Computed values

Within r2SCAN, TiTaSi<sub>2</sub>As<sub>2</sub> (No. 99) is found to have a number of 3d electrons per titanium atom in filled states of 3.1, a normalized first moment of the occupied Ti 3d projected density of states about E<sub>F</sub> of -2.01 eV, a number of 5d electrons per tantalum atom in filled states of 4.2, a normalized first moment of the occupied Ta 5d projected density of states about E<sub>F</sub> of -3.03 eV, a number of 3p electrons per silicon atom in filled states of 2.8 and a number of 4s electrons per arsenic atom in filled states of 1.6.
FrF<sub>4</sub> (No. 14) was studied in r2SCAN, where its number of 2p electrons per fluorine atom in filled states equals 5.2 and its fluorine 2p band centre (filled states only, valence band top at zero) equals -2.03 eV.
Within r2SCAN, Nb<sub>2</sub>Cr<sub>4</sub>Si<sub>3</sub>C<sub>3</sub> (No. 15) is found to have a number of 4d electrons per niobium atom in filled states of 4.2, a normalized first moment of the occupied Nb 4d projected density of states about E<sub>F</sub> of -3.70 eV, a number of 3d electrons per chromium atom in filled states of 5.2, a normalized first moment of the occupied Cr 3d projected density of states about E<sub>F</sub> of -2.88 eV, a number of 3p electrons per silicon atom in filled states of 2.8 and a normalized first moment of the occupied Si 3p projected density of states about E<sub>F</sub> of -4.89 eV.
Y4AsTe3 (Cmmm) was studied in r2SCAN+rVV10, where its number of 4d electrons per yttrium atom in filled states equals 2.2, its number of 4s electrons per arsenic atom in filled states equals 1.5, its normalized first moment of the occupied As 4s projected density of states about E<sub>F</sub> equals -11.62 eV, its number of 4p electrons per arsenic atom in filled states equals 3.9, its normalized first moment of the occupied As 4p projected density of states about E<sub>F</sub> equals -3.55 eV and its number of 5s electrons per tellurium atom in filled states equals 1.6.
Within r2SCAN, Pd<sub>5</sub>BiSb (No. 123) is found to have a number of 4d electrons per palladium atom in filled states of 9.4, a normalized first moment of the occupied Pd 4d projected density of states about E<sub>F</sub> of -3.06 eV, a number of 6s electrons per bismuth atom in filled states of 1.7, a normalized first moment of the occupied Bi 6s projected density of states about E<sub>F</sub> of -11.44 eV, a number of 6p electrons per bismuth atom in filled states of 3.1 and a normalized first moment of the occupied Bi 6p projected density of states about E<sub>F</sub> of -4.21 eV.
Ti3InH (Pm-3m) was studied in r2SCAN, where its number of 1s electrons per hydrogen atom in filled states equals 1.2 and its normalized first moment of the occupied H 1s projected density of states about E<sub>F</sub> equals -6.79 eV.
Rb2OsBr4Cl2 (C2/m) was studied in r2SCAN+rVV10, where its number of 3p electrons per chlorine atom in filled states equals 5.4 and its chlorine 3p band centre (filled states only, valence band top at zero) equals -3.51 eV.
Within r2SCAN, NbW<sub>2</sub>Fe<sub>9</sub> (No. 166) is found to have a number of 4d electrons per niobium atom in filled states of 4.3, a normalized first moment of the occupied Nb 4d projected density of states about E<sub>F</sub> of -2.61 eV, a number of 5d electrons per tungsten atom in filled states of 5.1, a normalized first moment of the occupied W 5d projected density of states about E<sub>F</sub> of -2.68 eV, a number of 3d electrons per iron atom in filled states of 6.7 and a normalized first moment of the occupied Fe 3d projected density of states about E<sub>F</sub> of -2.71 eV.